Within ωB97M-V/SMD//B3LYP-D4, aqueous-phase HF attack cleaving the B–O linkage of a B(OH)2-OSi(OH)3 cluster representing borosilicate glass (no extra explicit H2O, [etchant] = 1 M, associative mechanism) (remark: this method missed its lab check) is found to have a ΔE_el(separated reactants → product complex) of -44.8 kJ mol⁻¹.
the Mo(110)/wz-Al0.67Sc0.33N(0001)/Mo(110) heterostructure under short-circuit conditions (8 cation planes thick, ordered alloy with zigzag chains of the rarer cation, bcc Mo strained to fit the film, single domain, with Ti in place of the metal of the electrode's first plane at its top interface, polarized toward the top interface) was studied in RPBE on r2SCAN+rVV10 geometries (remark: not checked against measurements; an interface reacted), where its electric field across the film thickness (negative when opposing the polarisation) equals -1.0 MV/cm.
The As–Be complex (As_Si–Be_Si) in 4H-silicon carbide (4H polytype, charge 0, spin 1/2, on the hexagonal site of Si and the quasi-cubic site of Si, about C1 symmetry, nucleus: Si with 4 C at 1.86 to 1.90 Å, 1.86 Å from the atom with the most spin, the highest in isotropic coupling's size of 3 such) was studied in r2SCAN on HSE06 geometries, where its spin density integrated over the atom's Voronoi cell equals 0.003 electrons.
The reaction SiF4(g) → SiF3* + F* (dissociative adsorption; SiF3 goes to the Si rest atom and F to the Si adatom) at an adatom and the nearest rest atom (bare Si and bare Si) on clean Si(111)-(2×2) adatom reconstruction (slab area 1.54 nm² per cell) was studied in transition-state theory on rev-vdW-DF2//r2SCAN+rVV10 (remark: r2SCAN+rVV10 missed its lab check on barriers), where its log10(r/s⁻¹) per free site from the gas at 1 Torr and 400 °C equals 2.3, its log10(r/s⁻¹) per free site from the gas at 1 Torr and 600 °C equals 2.3, its log10(r/s⁻¹) per free site from the gas at 1 Torr and 800 °C equals 2.3, its log10(r/s⁻¹) per free site from the gas at 1 Torr and 1000 °C equals 2.4, its log10 of the rate constant (s⁻¹) for reaction from the adsorbed state at 400 °C equals 10.4 and its log10 of the rate constant (s⁻¹) for reaction from the adsorbed state at 600 °C equals 10.7.